Calculations on As_{Al} in MnAl intermetallic [Pm-3m] (substitution level 1/16) with r2SCAN yield a lattice constant a of 3.033 Å, a mean distance from the doped site to its 8 nearest neighbours of 2.607 Å and a change in volume per atom of 0.214 %.

With PBEsol, we obtain for the (001) facet of ruthenium silicide Ru2Si [C2/m] (21.7 Å thick film) a surface energy of 2.82 J/m².

With GFN1-xTB (tight binding), we obtain for Y_{Ti} in α-Ti2O3 (substitution level 1/16) a density of states within about 0.4 eV of the Fermi level of 1.538 states/eV per atom.

With optPBE-vdW, we obtain for the (11-20) facet of Au3AgZn4 intermetallic [R-3m] (11.0 Å thick film) (remark: doubtful: it includes the strain energy of another functional's geometry) a surface energy of 0.79 J/m².